Computed values

| crystal | symmetry | system | theory | remark | conduction-band effective mass [m0] |
|---|---|---|---|---|---|
| Hg3ZnS4 | Cm | - | HISS+SOC | - | 0.12 |
| Ba2HfZr2O8 | C2/m | - | r²SCAN | - | 1.22 |
| InSbSe | Cm | - | rev-vdW-DF2 | - | 0.26 |
| PbBi2Po4 | R-3m | nanosheet, 1 layer | HSE | - | 0.06 |
| RbLiZnTeS | C2221 | - | GGA-PBEsol | doubtful: it relaxed to a cell whose proportions differ from the given one's by over 8% | 0.20 |
| MgZnSiGeO6 | Cm | - | r²SCAN | - | 0.32 |
| CdHg2Zn2Se5 | Imm2 | - | r2SCAN+rVV10 | - | 0.05 |
| BeNa2SiSe4 | I-4 | - | GGA-PBEsol | - | 0.23 |
| HfTeSe4 | C2/m | nanosheet, 3 layers | r²SCAN | doubtful | 0.15 |
| Ca2MgTe3 | Immm | - | r²SCAN | doubtful | 0.38 |
| MgCd2Hg2S5 | Imm2 | - | BEEF-vdW | - | 0.12 |
| alpha-strontium uranate | - | - | LDA | doubtful | 4.64 |
| Sc2O2ClBr | Pmm2 | nanosheet, 3 layers | rVV10 | - | 1.20 |
| WSSe | Pmma | nanosheet, 2 layers | r²SCAN | - | 0.43 |
| Sn4GeS4Se6 | Cm | - | r2SCAN+D3(BJ)-ATM | - | 0.43 |
| Ca5MgSe6 | P-62m | - | r²SCAN | - | 0.31 |
| RbKBi2O4 | C2 | - | GGA-PBEsol | - | 0.75 |
| Cd3SSeTe | P63mc | - | mBEEF | - | 0.12 |
| AlGaS2I2 | Pc | - | r2SCAN+D3(BJ) | - | 0.51 |
| MgZrSe2 | P63/mmc | - | HSE | - | 0.54 |
| tricalcium aluminate (Ca3Al2O6) | I4/mmm | - | vdW-DF3-opt1 | - | 0.56 |
| zinc telluride (ZnTe) | R-3m | nanosheet, 3 layers | rSCAN | - | 0.11 |
| RbLiZnTe2 | I-4m2 | - | HSE | - | 0.19 |
| SrThBr6 | Pmma | sheet, 2 layers | r2SCAN+D3(BJ) | - | 8.39 |
| Hf5SSe9 | Cm | - | r2SCAN+D3(BJ) | doubtful | 0.51 |
| Cs3RbTl2Cl10 | Pmm2 | - | r²SCAN | - | 0.68 |
| W3Mo2S7Se3 | Cm | nanosheet, 2 layers | HSE06+D3(BJ) | - | 0.36 |
| Pb5CdS6 | P-3m1 | - | r2SCAN+rVV10+SOC | doubtful | 0.28 |
| LiSr4Ta2NbO12 | I4/mmm | - | GGA-PBEsol | - | 0.78 |
| Lu2ZrO5 | Cmcm | - | r²SCAN | - | 0.49 |
| Li3TaNb2Co3Al3 | Imm2 | - | WC | doubtful | 0.30 |
| B8P6SbAs | Amm2 | - | HSE | - | 0.29 |